Simulation summary

In experiments on Ge (Fd-3m), the bulk modulus is 77.2 GPa. We ran PET-MAD-S 1.6 (machine-learned potential) on diamond-cubic germanium and found that its bulk modulus B0 is 60 GPa.
We ran PBE on Lu2InSbO6 (R3, no. 146) and found that its bulk modulus B0 is 127 GPa.
We ran PET-MAD-S 1.6 (machine-learned potential) on Ta3Zr3Sn2 (Pmm2, no. 25) and found that its bulk modulus B0 is 124 GPa.
We ran PBE on Cd2Sn2AsP3 (C2) and found that its bulk modulus B0 is 54 GPa.
When Na2TaNbO6 (R3, no. 146) is calculated with PBE, the bulk modulus B0 is 79 GPa.
We ran PET-MAD-S 1.6 (machine-learned potential) on Mg2SnSiN4 (Pc, no. 7) and found that its bulk modulus B0 is 148 GPa.
We ran SevenNet-l3i5 (machine-learned potential) on Mg2CrMoO8 (Amm2, no. 38) and found that its bulk modulus B0 is 57 GPa.
We ran MACE-MPA-0 (machine-learned potential) on IrPtNi2Si4 (Pm) and found that its bulk modulus B0 is 177 GPa.
We ran r²SCAN+rVV10 on BaScO2F (P4/mmm, no. 123) and found that its bulk modulus B0 is 133 GPa.
When MgZnSnGeO6 (R3) is calculated with MACE-MPA-0 (machine-learned potential), the bulk modulus B0 is 129 GPa.
When Cd4Hg2Se5S (P3m1) is calculated with PET-OMat-S (machine-learned potential), the bulk modulus B0 is 44 GPa.
We ran SevenNet-l3i5 (machine-learned potential) on Hf3VO8 (C2/m, no. 12) and found that its bulk modulus B0 is 212 GPa.
We ran MACE-MPA-0 (machine-learned potential) on In2GaTe3 (Immm, no. 71) and found that its bulk modulus B0 is 40 GPa.
We ran PET-MAD-S 1.6 (machine-learned potential) on CsKSe3 (Cmc21) and found that its bulk modulus B0 is 15 GPa.
We ran SevenNet-l3i5 (machine-learned potential) on Co3Cu2 (C2/m, no. 12) and found that its bulk modulus B0 is 244 GPa.
When Li2SrGeS4 (I-42m, no. 121) is calculated with PBEsol, the bulk modulus B0 is 45 GPa.
We ran PET-OMat-S (machine-learned potential) on Pb3Ge8Si3 (Cm, no. 8) and found that its bulk modulus B0 is 48 GPa.
We ran PET-OMat-S (machine-learned potential) on BaNbMnAs2 (I-4m2, no. 119) and found that its bulk modulus B0 is 56 GPa.
We ran MACE-MPA-0 (machine-learned potential) on Sn2SiHfO8 (Pmmm, no. 47) and found that its bulk modulus B0 is 201 GPa.
When ordered In0.5Ga0.5Se (P-3m1, no. 164) is calculated with LDA, the bulk modulus B0 is 30 GPa.
When Bi3SbSe2Te4 (Cm, no. 8) is calculated with PET-MAD-S 1.6 (machine-learned potential), the bulk modulus B0 is 21 GPa.
We ran PET-OMat-S (machine-learned potential) on ordered W0.5Mo0.5Si2 (Cmmm, no. 65) and found that its bulk modulus B0 is 209 GPa.
When ordered Ta1.5Nb0.5O5 (Pm, no. 6) is calculated with MACE-MPA-0 (machine-learned potential) (remark: doubtful: it relaxed to a cell whose proportions differ from the given one's by over 8%), the bulk modulus B0 is 39 GPa.
We ran PET-MAD-S 1.6 (machine-learned potential) on In5PAs2Sb2 (R3m, no. 160) and found that its bulk modulus B0 is 51 GPa.
When BiSb3Se3Te3 (Cm, no. 8) is calculated with PET-OMat-S (machine-learned potential), the bulk modulus B0 is 17 GPa.
We ran PBEsol on SnGeSi4 (Imm2) and found that its bulk modulus B0 is 78 GPa.
We ran PBEsol on cesium strontium chloride (Cmcm, no. 63) and found that its bulk modulus B0 is 19 GPa.
When Tl3InGa2C3 (P-62m, no. 189) is calculated with PBEsol, the bulk modulus B0 is 70 GPa.
We ran PBEsol on ordered Zn0.75Hg0.25Te (P-43m, no. 215) and found that its bulk modulus B0 is 47 GPa.
We ran PET-MAD-S 1.6 (machine-learned potential) on In2Al2As3Sb (Pmm2, no. 25) and found that its bulk modulus B0 is 58 GPa.
We ran PET-OMat-S (machine-learned potential) on Pt2LiAg3H4 (C2, no. 5) and found that its bulk modulus B0 is 79 GPa.
When TiIrO4 (Cmmm, no. 65) is calculated with PBE, the bulk modulus B0 is 238 GPa.